DFT results

With DFT-r2SCAN, we obtain for orthorhombic IrCu5 (#65) (remark: doubtful: it includes the strain energy of another functional's geometry) an energy of formation of 0.08 eV/atom.